glassy InGaZnO₄, Ga atom (bonded to 4 O; 2.79 Å from the defect) at interstitial H (charge -1; as H on metal; nearest metals Zn at 1.6 Å, Zn at 1.7 Å, Ga at 2.5 Å, Ga at 2.8 Å and In at 3.5 Å) / LAK on r²SCAN geometries (remark: such values missed their lab check; a learned potential made the glass; usually not the lowest form at this charge; includes a lasting rearrangement of the glass) / ⁷¹Ga NMR quadrupolar coupling parameter C_Q: 25.3 MHz